DFT results

amorphous In-Zn oxide (In:Zn = 1:2), O atom (neighbours Zn at 1.96 Å (which has 4 O), Zn at 2.00 Å (4 O), Zn at 2.04 Å (4 O), In at 2.30 Å (6 O)), defect-free, quenched sample 2, 1 eV broadening, energy scale calibrated to ZnO's measured peak; r²SCAN with a full core hole (remark: such values missed their lab check; a learned potential made the glass); onset of the O K-edge absorption (where the cross-section reaches 0.25 Mb): 531.80 eV; centroid of the O K-edge absorption (over 528 to 548 eV): 538.05 eV; peak energy of the O K-edge absorption (1st of 4 peaks): 534.1 eV; peak energy of the O K-edge absorption (2nd of 4 peaks): 536.6 eV; peak energy of the O K-edge absorption (3rd of 4 peaks): 539.7 eV; peak energy of the O K-edge absorption (4th of 4 peaks): 543.4 eV
a-In-Ga-O (cation ratio In:Ga = 1:2), O atom (neighbours Ga at 2.04 Å (which has 5 O), In at 2.14 Å (5 O), In at 2.26 Å (6 O), In at 2.26 Å (5 O); 2.24 Å from the defect) at an O vacancy (charge +2; the missing O was bonded to 3 In and 1 Ga; nearest metals In at 2.3 Å, In at 2.3 Å, Ga at 2.5 Å, In at 2.9 Å and Ga at 3.6 Å), 1 eV broadening applied, energy calibrant: measured ZnO peak; r²SCAN with a full core hole (remark: such values missed their lab check; a learned potential made the glass; includes a lasting rearrangement of the glass); onset of the O K-edge absorption (where the cross-section reaches 0.25 Mb): 532.04 eV; centroid of the O K-edge absorption (over 528 to 548 eV): 538.11 eV; peak energy of the O K-edge absorption (1st of 3 peaks): 533.4 eV; peak energy of the O K-edge absorption (2nd of 3 peaks): 539.1 eV; peak energy of the O K-edge absorption (3rd of 3 peaks): 544.3 eV
a-Ga-Zn-O (cation ratio Ga:Zn = 2:1), O atom (neighbours Ga at 1.83 Å (which has 4 O), Ga at 1.87 Å (4 O), Zn at 2.00 Å (4 O)), pristine, quenched model 5, 1 eV broadening, energies calibrated against the measured ZnO peak; r²SCAN with half a core hole (remark: such values missed their lab check; a learned potential made the glass); onset of the O K-edge absorption (where the cross-section reaches 0.25 Mb): 532.75 eV; centroid of the O K-edge absorption (over 528 to 548 eV): 538.96 eV; peak energy of the O K-edge absorption (1st of 4 peaks): 536.0 eV; peak energy of the O K-edge absorption (2nd of 4 peaks): 537.8 eV; peak energy of the O K-edge absorption (3rd of 4 peaks): 540.7 eV; peak energy of the O K-edge absorption (4th of 4 peaks): 545.9 eV
a-Ga-Zn-O (cation ratio Ga:Zn = 1:1), O atom (of a hydroxyl; neighbours Ga at 1.86 Å (which has 4 O), Zn at 1.97 Å (4 O); H at 0.986 Å; 0.99 Å from the defect) at interstitial H (charge +1; as a hydroxyl; nearest metals Ga at 2.4 Å, Zn at 2.4 Å, Ga at 2.7 Å, Ga at 2.7 Å and Zn at 2.9 Å), 1 eV broadening applied, energy calibrant: measured ZnO peak; LAK with a full core hole on r²SCAN geometries (remark: such values missed their lab check; a learned potential made the glass; includes a lasting rearrangement of the glass); onset of the O K-edge absorption (where the cross-section reaches 0.25 Mb): 534.02 eV; centroid of the O K-edge absorption (over 528 to 548 eV): 539.65 eV; peak energy of the O K-edge absorption (1st of 2 peaks): 538.0 eV; peak energy of the O K-edge absorption (2nd of 2 peaks): 544.1 eV
amorphous multicomponent oxide with In, Ga and Zn cations in a mole ratio of 1:3:2, O atom (neighbours Zn at 1.99 Å (which has 4 O), Zn at 2.03 Å (4 O), Zn at 2.05 Å (4 O), In at 2.11 Å (5 O)), pristine, quenched model 5, 1 eV broadening, energies calibrated against the measured ZnO peak; r²SCAN with a full core hole (remark: such values missed their lab check; a learned potential made the glass); onset of the O K-edge absorption (where the cross-section reaches 0.25 Mb): 531.73 eV; centroid of the O K-edge absorption (over 528 to 548 eV): 538.41 eV; peak energy of the O K-edge absorption (1st of 3 peaks): 533.7 eV; peak energy of the O K-edge absorption (2nd of 3 peaks): 536.8 eV; peak energy of the O K-edge absorption (3rd of 3 peaks): 544.0 eV
a-Ga-Zn-O (cation ratio Ga:Zn = 5:1), random O atom, defectless; LAK with a full core hole on r²SCAN geometries (remark: such values missed their lab check; a learned potential made the glass); onset of the O K-edge absorption (where the cross-section reaches 0.25 Mb, with 1 eV broadening, calibrated to ZnO's measured peak, mean over 64 sites): 532.68 eV; onset of the O K-edge absorption (where the cross-section reaches 0.25 Mb, with 1 eV broadening, calibrated to ZnO's measured peak, lowest of 64 sites): 531.47 eV; onset of the O K-edge absorption (where the cross-section reaches 0.25 Mb, with 1 eV broadening, calibrated to ZnO's measured peak, highest of 64 sites): 533.50 eV; scatter (1σ) of the onset of the O K-edge absorption (over 64 sites): 0.44 eV; onset of the O K-edge absorption (where the cross-section reaches 0.25 Mb, with 1 eV broadening, calibrated to ZnO's measured peak, mean over the 27 sites where it's bonded to 2 Ga and 1 Zn): 532.49 eV; onset of the O K-edge absorption (where the cross-section reaches 0.25 Mb, with 1 eV broadening, calibrated to ZnO's measured peak, mean over the 26 sites where it's bonded to 3 Ga): 532.91 eV
amorphous multicomponent oxide with In, Ga and Zn cations in a mole ratio of 2:3:1, O atom (of a hydroxyl; neighbours Zn at 1.97 Å (which has 4 O), In at 2.14 Å (5 O), In at 2.55 Å (6 O); H at 0.974 Å; 0.97 Å from the defect) at interstitial H (charge +1; as a hydroxyl; nearest metals Zn at 2.3 Å, Ga at 2.6 Å, In at 2.6 Å, In at 2.7 Å and Ga at 2.9 Å), 1 eV broadening applied, energy calibrant: measured ZnO peak; r²SCAN with a full core hole (remark: such values missed their lab check; a learned potential made the glass); onset of the O K-edge absorption (where the cross-section reaches 0.25 Mb): 533.01 eV; centroid of the O K-edge absorption (over 528 to 548 eV): 539.59 eV; peak energy of the O K-edge absorption (1st of 4 peaks): 537.0 eV; peak energy of the O K-edge absorption (2nd of 4 peaks): 538.7 eV; peak energy of the O K-edge absorption (3rd of 4 peaks): 543.5 eV; peak energy of the O K-edge absorption (4th of 4 peaks): 546.9 eV
amorphous multicomponent oxide with In, Ga and Zn cations in a mole ratio of 3:2:1, O atom (neighbours Ga at 1.89 Å (which has 3 O), Zn at 1.93 Å (4 O), In at 2.11 Å (5 O); 3.18 Å from the defect) at an O vacancy (charge 0; the missing O was bonded to 2 In, 1 Ga and 1 Zn; nearest metals Zn at 1.7 Å, Ga at 1.7 Å, In at 2.6 Å, In at 3.0 Å and In at 3.7 Å), 1 eV broadening applied, energy calibrant: measured ZnO peak; r²SCAN with half a core hole (remark: such values missed their lab check; a learned potential made the glass); onset of the O K-edge absorption (where the cross-section reaches 0.25 Mb): 530.84 eV; centroid of the O K-edge absorption (over 528 to 548 eV): 538.70 eV; peak energy of the O K-edge absorption (1st of 4 peaks): 533.6 eV; peak energy of the O K-edge absorption (2nd of 4 peaks): 535.2 eV; peak energy of the O K-edge absorption (3rd of 4 peaks): 539.2 eV; peak energy of the O K-edge absorption (4th of 4 peaks): 544.5 eV
a-Ga-Zn-O (cation ratio Ga:Zn = 1:5), O atom (neighbours Ga at 1.88 Å (which has 4 O), Zn at 1.95 Å (4 O), Zn at 1.99 Å (4 O), Zn at 2.01 Å (5 O)), pristine, quenched model 3, 1 eV broadening, energies calibrated against the measured ZnO peak; LAK with a full core hole on r²SCAN geometries (remark: such values missed their lab check; a learned potential made the glass); onset of the O K-edge absorption (where the cross-section reaches 0.25 Mb): 532.52 eV; centroid of the O K-edge absorption (over 528 to 548 eV): 539.10 eV; peak energy of the O K-edge absorption (1st of 3 peaks): 534.4 eV; peak energy of the O K-edge absorption (2nd of 3 peaks): 538.0 eV; peak energy of the O K-edge absorption (3rd of 3 peaks): 544.7 eV
amorphous multicomponent oxide with In, Ga and Zn cations in a mole ratio of 2:1:3, O atom (of a hydroxyl; neighbours In at 2.20 Å (which has 5 O), Zn at 2.26 Å (5 O), In at 2.40 Å (6 O); H at 1.005 Å; 1.0 Å from the defect) at interstitial H (charge +1; as a hydroxyl; nearest metals In at 2.5 Å, In at 2.6 Å, Ga at 2.6 Å, Zn at 2.7 Å and In at 2.7 Å), 1 eV broadening applied, energy calibrant: measured ZnO peak; LAK with a full core hole on r²SCAN geometries (remark: such values missed their lab check; a learned potential made the glass); onset of the O K-edge absorption (where the cross-section reaches 0.25 Mb): 533.01 eV; centroid of the O K-edge absorption (over 528 to 548 eV): 539.09 eV; peak energy of the O K-edge absorption (1st of 2 peaks): 534.4 eV; peak energy of the O K-edge absorption (2nd of 2 peaks): 538.8 eV
amorphous InGaZnO4 of low density (5.53 g/cm³), mean spectrum of 8 random O atoms, defect-free, quenched sample 8, 1 eV broadening, energy scale calibrated to ZnO's measured peak; LAK with a full core hole on r²SCAN geometries (remark: such values missed their lab check; a learned potential made the glass); onset of the O K-edge absorption (where the cross-section reaches 0.25 Mb): 532.12 eV; centroid of the O K-edge absorption (over 528 to 548 eV): 538.55 eV; peak energy of the O K-edge absorption (the only peak): 534.5 eV
amorphous In2O3, O atom (neighbours In at 2.15 Å (which has 5 O), In at 2.16 Å (5 O), In at 2.27 Å (4 O), In at 2.33 Å (6 O); 2.94 Å from the defect) at an O vacancy (charge 0; the missing O was bonded to 3 In; nearest metals In at 1.9 Å, In at 2.0 Å, In at 2.3 Å, In at 2.5 Å and In at 3.4 Å), 1 eV broadening, energy scale calibrated to ZnO's measured peak; LAK with a full core hole on r²SCAN geometries (remark: such values missed their lab check; a learned potential made the glass; it may ionize in a larger cell; includes a lasting rearrangement of the glass); onset of the O K-edge absorption (where the cross-section reaches 0.25 Mb): 531.26 eV; centroid of the O K-edge absorption (over 528 to 548 eV): 537.97 eV; peak energy of the O K-edge absorption (1st of 3 peaks): 533.1 eV; peak energy of the O K-edge absorption (2nd of 3 peaks): 535.7 eV; peak energy of the O K-edge absorption (3rd of 3 peaks): 538.5 eV
amorphous multicomponent oxide with In, Ga and Zn cations in a mole ratio of 5:1:6, O atom (neighbours Zn at 1.96 Å (which has 4 O), Zn at 2.00 Å (4 O), In at 2.14 Å (5 O), In at 2.35 Å (6 O)), pristine, quenched model 5, 1 eV broadening, energies calibrated against the measured ZnO peak; r²SCAN with half a core hole (remark: such values missed their lab check; a learned potential made the glass); onset of the O K-edge absorption (where the cross-section reaches 0.25 Mb): 531.62 eV; centroid of the O K-edge absorption (over 528 to 548 eV): 538.39 eV; peak energy of the O K-edge absorption (the only peak): 537.8 eV
Ga2O3 with an amorphous structure, O atom (neighbours Ga at 1.81 Å (which has 4 O), Ga at 1.94 Å (6 O), Ga at 2.00 Å (6 O)), pristine, quenched model 5, 1 eV broadening, energies calibrated against the measured ZnO peak; LAK with a full core hole on r²SCAN geometries (remark: such values missed their lab check; a learned potential made the glass); onset of the O K-edge absorption (where the cross-section reaches 0.25 Mb): 532.18 eV; centroid of the O K-edge absorption (over 528 to 548 eV): 538.80 eV; peak energy of the O K-edge absorption (1st of 3 peaks): 534.5 eV; peak energy of the O K-edge absorption (2nd of 3 peaks): 539.4 eV; peak energy of the O K-edge absorption (3rd of 3 peaks): 544.1 eV
a-In-Zn-O (cation ratio In:Zn = 1:5), O atom (of a hydroxyl; neighbours Zn at 2.04 Å (which has 4 O), Zn at 2.13 Å (4 O), Zn at 2.17 Å (5 O); H at 0.975 Å; 0.97 Å from the defect) at interstitial H (charge +1; as a hydroxyl; nearest metals Zn at 2.4 Å, Zn at 2.4 Å, Zn at 2.5 Å, Zn at 2.8 Å and Zn at 2.8 Å), 1 eV broadening applied, energy calibrant: measured ZnO peak; r²SCAN with half a core hole (remark: such values missed their lab check; a learned potential made the glass); onset of the O K-edge absorption (where the cross-section reaches 0.25 Mb): 533.49 eV; centroid of the O K-edge absorption (over 528 to 548 eV): 539.76 eV; peak energy of the O K-edge absorption (1st of 2 peaks): 536.6 eV; peak energy of the O K-edge absorption (2nd of 2 peaks): 538.7 eV
a-In-Zn-O (cation ratio In:Zn = 2:1), O atom (neighbours Zn at 1.97 Å (which has 4 O), In at 2.15 Å (4 O), In at 2.22 Å (6 O), In at 2.34 Å (6 O); 2.69 Å from the defect) at an O vacancy (charge +2; the missing O was bonded to 3 In; nearest metals In at 2.0 Å, In at 2.5 Å, In at 3.4 Å, In at 3.5 Å and In at 3.7 Å), 1 eV broadening applied, energy calibrant: measured ZnO peak; r²SCAN with a full core hole (remark: such values missed their lab check; a learned potential made the glass); onset of the O K-edge absorption (where the cross-section reaches 0.25 Mb): 531.02 eV; centroid of the O K-edge absorption (over 528 to 548 eV): 538.01 eV; peak energy of the O K-edge absorption (1st of 2 peaks): 534.7 eV; peak energy of the O K-edge absorption (2nd of 2 peaks): 536.7 eV
amorphous multicomponent oxide with In, Ga and Zn cations in a mole ratio of 10:1:1, O atom (neighbours Ga at 1.91 Å (which has 5 O), In at 2.07 Å (5 O), In at 2.25 Å (6 O)), pristine, quenched model 6, 1 eV broadening, energies calibrated against the measured ZnO peak; r²SCAN with a full core hole (remark: such values missed their lab check; a learned potential made the glass); onset of the O K-edge absorption (where the cross-section reaches 0.25 Mb): 531.49 eV; centroid of the O K-edge absorption (over 528 to 548 eV): 538.41 eV; peak energy of the O K-edge absorption (1st of 3 peaks): 533.3 eV; peak energy of the O K-edge absorption (2nd of 3 peaks): 537.3 eV; peak energy of the O K-edge absorption (3rd of 3 peaks): 542.1 eV
a-In-Ga-O (cation ratio In:Ga = 2:1), O atom (neighbours In at 2.05 Å (which has 4 O), Ga at 2.16 Å (5 O), In at 2.19 Å (5 O), In at 2.53 Å (6 O)), pristine, quenched model 6, 1 eV broadening, energies calibrated against the measured ZnO peak; r²SCAN with a full core hole (remark: such values missed their lab check; a learned potential made the glass); onset of the O K-edge absorption (where the cross-section reaches 0.25 Mb): 531.06 eV; centroid of the O K-edge absorption (over 528 to 548 eV): 538.13 eV; peak energy of the O K-edge absorption (1st of 3 peaks): 533.3 eV; peak energy of the O K-edge absorption (2nd of 3 peaks): 536.8 eV; peak energy of the O K-edge absorption (3rd of 3 peaks): 540.7 eV
amorphous multicomponent oxide with In, Ga and Zn cations in a mole ratio of 1:1:2, O atom (neighbours Ga at 1.91 Å (which has 4 O), Ga at 1.94 Å (4 O), Zn at 1.95 Å (4 O)), pristine, quenched model 6, 1 eV broadening, energies calibrated against the measured ZnO peak; r²SCAN with half a core hole (remark: such values missed their lab check; a learned potential made the glass); onset of the O K-edge absorption (where the cross-section reaches 0.25 Mb): 532.48 eV; centroid of the O K-edge absorption (over 528 to 548 eV): 538.81 eV; peak energy of the O K-edge absorption (1st of 4 peaks): 534.5 eV; peak energy of the O K-edge absorption (2nd of 4 peaks): 536.7 eV; peak energy of the O K-edge absorption (3rd of 4 peaks): 538.5 eV; peak energy of the O K-edge absorption (4th of 4 peaks): 541.8 eV
amorphous multicomponent oxide with In, Ga and Zn cations in a mole ratio of 2:1:1, O atom (neighbours Ga at 1.83 Å (which has 4 O), In at 2.13 Å (5 O), In at 2.16 Å (6 O)), pristine, quenched model 5, 1 eV broadening, energies calibrated against the measured ZnO peak; r²SCAN with half a core hole (remark: such values missed their lab check; a learned potential made the glass); onset of the O K-edge absorption (where the cross-section reaches 0.25 Mb): 531.77 eV; centroid of the O K-edge absorption (over 528 to 548 eV): 538.54 eV; peak energy of the O K-edge absorption (1st of 3 peaks): 534.9 eV; peak energy of the O K-edge absorption (2nd of 3 peaks): 537.3 eV; peak energy of the O K-edge absorption (3rd of 3 peaks): 539.7 eV
amorphous In-Ga-Zn oxide (In:Ga:Zn = 2:2:1), O atom (of a hydroxyl; neighbours In at 2.09 Å (which has 5 O), In at 2.28 Å (6 O); H at 0.977 Å; 0.98 Å from the defect) at interstitial H (charge +1; as a hydroxyl; nearest metals In at 2.4 Å, In at 2.6 Å, Ga at 2.7 Å, In at 3.1 Å and In at 3.3 Å), 1 eV broadening, energy scale calibrated to ZnO's measured peak; r²SCAN with half a core hole (remark: such values missed their lab check; a learned potential made the glass; includes a lasting rearrangement of the glass); onset of the O K-edge absorption (where the cross-section reaches 0.25 Mb): 532.42 eV; centroid of the O K-edge absorption (over 528 to 548 eV): 539.94 eV; peak energy of the O K-edge absorption (1st of 3 peaks): 538.4 eV; peak energy of the O K-edge absorption (2nd of 3 peaks): 540.6 eV; peak energy of the O K-edge absorption (3rd of 3 peaks): 546.7 eV
a-In-Ga-O (cation ratio In:Ga = 1:5), O atom (neighbours Ga at 1.89 Å (which has 4 O), Ga at 1.89 Å (4 O), Ga at 1.91 Å (5 O)), pristine, quenched model 1, 1 eV broadening, energies calibrated against the measured ZnO peak; r²SCAN with half a core hole (remark: such values missed their lab check; a learned potential made the glass); onset of the O K-edge absorption (where the cross-section reaches 0.25 Mb): 533.17 eV; centroid of the O K-edge absorption (over 528 to 548 eV): 539.40 eV; peak energy of the O K-edge absorption (1st of 4 peaks): 535.1 eV; peak energy of the O K-edge absorption (2nd of 4 peaks): 536.6 eV; peak energy of the O K-edge absorption (3rd of 4 peaks): 538.9 eV; peak energy of the O K-edge absorption (4th of 4 peaks): 544.3 eV
amorphous In-Ga oxide (In:Ga = 3:1), O atom (neighbours Ga at 2.02 Å (which has 5 O), In at 2.19 Å (5 O), In at 2.30 Å (6 O), In at 2.37 Å (6 O)), defect-free, quenched sample 6, 1 eV broadening, energy scale calibrated to ZnO's measured peak; r²SCAN with a full core hole (remark: such values missed their lab check; a learned potential made the glass); onset of the O K-edge absorption (where the cross-section reaches 0.25 Mb): 531.51 eV; centroid of the O K-edge absorption (over 528 to 548 eV): 538.34 eV; peak energy of the O K-edge absorption (1st of 4 peaks): 533.1 eV; peak energy of the O K-edge absorption (2nd of 4 peaks): 536.9 eV; peak energy of the O K-edge absorption (3rd of 4 peaks): 541.7 eV; peak energy of the O K-edge absorption (4th of 4 peaks): 545.5 eV
amorphous In-Ga-Zn oxide (In:Ga:Zn = 4:1:1), O atom (neighbours In at 2.14 Å (which has 6 O), In at 2.18 Å (6 O), In at 2.24 Å (5 O), In at 2.40 Å (5 O)), defect-free, quenched sample 7, rearranged to a lower form, 1 eV broadening, energy scale calibrated to ZnO's measured peak; r²SCAN with half a core hole (remark: such values missed their lab check; a learned potential made the glass); onset of the O K-edge absorption (where the cross-section reaches 0.25 Mb): 531.34 eV; centroid of the O K-edge absorption (over 528 to 548 eV): 538.06 eV; peak energy of the O K-edge absorption (1st of 3 peaks): 533.5 eV; peak energy of the O K-edge absorption (2nd of 3 peaks): 536.2 eV; peak energy of the O K-edge absorption (3rd of 3 peaks): 538.8 eV
amorphous multicomponent oxide with In, Ga and Zn cations in a mole ratio of 1:4:1, O atom (of a hydroxyl; neighbours Ga at 1.97 Å (which has 5 O), Ga at 2.03 Å (5 O); H at 0.976 Å; 0.98 Å from the defect) at interstitial H (charge +1; as a hydroxyl; nearest metals Ga at 2.5 Å, Ga at 2.5 Å, Ga at 2.7 Å, Ga at 2.7 Å and Ga at 2.8 Å), 1 eV broadening applied, energy calibrant: measured ZnO peak; r²SCAN with half a core hole (remark: such values missed their lab check; a learned potential made the glass); onset of the O K-edge absorption (where the cross-section reaches 0.25 Mb): 534.27 eV; centroid of the O K-edge absorption (over 528 to 548 eV): 540.54 eV; peak energy of the O K-edge absorption (1st of 3 peaks): 536.2 eV; peak energy of the O K-edge absorption (2nd of 3 peaks): 539.7 eV; peak energy of the O K-edge absorption (3rd of 3 peaks): 544.1 eV
a-In-Zn-O (cation ratio In:Zn = 5:1), O atom (neighbours In at 2.10 Å (which has 5 O), In at 2.12 Å (5 O), In at 2.33 Å (6 O), Zn at 2.46 Å (5 O)), pristine, quenched model 2, 1 eV broadening, energies calibrated against the measured ZnO peak; r²SCAN with a full core hole (remark: such values missed their lab check; a learned potential made the glass); onset of the O K-edge absorption (where the cross-section reaches 0.25 Mb): 531.36 eV; centroid of the O K-edge absorption (over 528 to 548 eV): 537.99 eV; peak energy of the O K-edge absorption (1st of 3 peaks): 533.4 eV; peak energy of the O K-edge absorption (2nd of 3 peaks): 536.7 eV; peak energy of the O K-edge absorption (3rd of 3 peaks): 544.3 eV
amorphous multicomponent oxide with In, Ga and Zn cations in a mole ratio of 1:3:6, random O atom, defectless; LAK with a full core hole on r²SCAN geometries (remark: such values missed their lab check; a learned potential made the glass); onset of the O K-edge absorption (where the cross-section reaches 0.25 Mb, with 1 eV broadening, calibrated to ZnO's measured peak, mean over the 9 sites where it's bonded to 1 Ga and 2 Zn): 532.17 eV; onset of the O K-edge absorption (where the cross-section reaches 0.25 Mb, with 1 eV broadening, calibrated to ZnO's measured peak, mean over the 9 sites where it's bonded to 1 Ga and 3 Zn): 532.43 eV; onset of the O K-edge absorption (where the cross-section reaches 0.25 Mb, with 1 eV broadening, calibrated to ZnO's measured peak, mean over the 3 sites where it's bonded to 1 In and 2 Ga): 532.56 eV; onset of the O K-edge absorption (where the cross-section reaches 0.25 Mb, with 1 eV broadening, calibrated to ZnO's measured peak, mean over the 6 sites where it's bonded to 1 In, 1 Ga and 1 Zn): 532.02 eV; onset of the O K-edge absorption (where the cross-section reaches 0.25 Mb, with 1 eV broadening, calibrated to ZnO's measured peak, mean over the 7 sites where it's bonded to 1 In, 1 Ga and 2 Zn): 531.98 eV; onset of the O K-edge absorption (where the cross-section reaches 0.25 Mb, with 1 eV broadening, calibrated to ZnO's measured peak, mean over the 3 sites where it's bonded to 1 In and 2 Zn): 531.46 eV
a-Ga-Zn-O (cation ratio Ga:Zn = 1:2), O atom (neighbours Ga at 1.86 Å (which has 4 O), Zn at 1.93 Å (4 O), Zn at 1.95 Å (4 O)), pristine, quenched model 4, 1 eV broadening, energies calibrated against the measured ZnO peak; LAK with a full core hole on r²SCAN geometries (remark: such values missed their lab check; a learned potential made the glass); onset of the O K-edge absorption (where the cross-section reaches 0.25 Mb): 532.20 eV; centroid of the O K-edge absorption (over 528 to 548 eV): 538.47 eV; peak energy of the O K-edge absorption (1st of 4 peaks): 533.8 eV; peak energy of the O K-edge absorption (2nd of 4 peaks): 535.1 eV; peak energy of the O K-edge absorption (3rd of 4 peaks): 537.7 eV; peak energy of the O K-edge absorption (4th of 4 peaks): 543.2 eV
amorphous In-Zn oxide (In:Zn = 1:1), O atom (neighbours Zn at 1.92 Å (which has 4 O), Zn at 2.00 Å (5 O), In at 2.09 Å (5 O), Zn at 2.16 Å (6 O)), defect-free, quenched sample 6, 1 eV broadening, energy scale calibrated to ZnO's measured peak; r²SCAN with half a core hole (remark: such values missed their lab check; a learned potential made the glass); onset of the O K-edge absorption (where the cross-section reaches 0.25 Mb): 531.96 eV; centroid of the O K-edge absorption (over 528 to 548 eV): 538.59 eV; peak energy of the O K-edge absorption (1st of 2 peaks): 535.2 eV; peak energy of the O K-edge absorption (2nd of 2 peaks): 537.6 eV
amorphous In-Ga-Zn oxide (In:Ga:Zn = 2:1:2), O atom (neighbours Ga at 1.97 Å (which has 5 O), In at 2.13 Å (7 O), In at 2.17 Å (5 O), Zn at 2.40 Å (5 O)), defect-free, quenched sample 5, 1 eV broadening, energy scale calibrated to ZnO's measured peak; r²SCAN with half a core hole (remark: such values missed their lab check; a learned potential made the glass); onset of the O K-edge absorption (where the cross-section reaches 0.25 Mb): 531.36 eV; centroid of the O K-edge absorption (over 528 to 548 eV): 538.60 eV; peak energy of the O K-edge absorption (1st of 2 peaks): 532.9 eV; peak energy of the O K-edge absorption (2nd of 2 peaks): 539.9 eV
amorphous multicomponent oxide with In, Ga and Zn cations in a mole ratio of 1:2:1, O atom (neighbours Ga at 1.86 Å (which has 4 O), Ga at 1.93 Å (4 O), Ga at 2.14 Å (5 O), Zn at 2.24 Å (6 O)), pristine, quenched model 7, 1 eV broadening, energies calibrated against the measured ZnO peak; r²SCAN with half a core hole (remark: such values missed their lab check; a learned potential made the glass); onset of the O K-edge absorption (where the cross-section reaches 0.25 Mb): 532.79 eV; centroid of the O K-edge absorption (over 528 to 548 eV): 538.91 eV; peak energy of the O K-edge absorption (1st of 3 peaks): 534.9 eV; peak energy of the O K-edge absorption (2nd of 3 peaks): 537.9 eV; peak energy of the O K-edge absorption (3rd of 3 peaks): 539.8 eV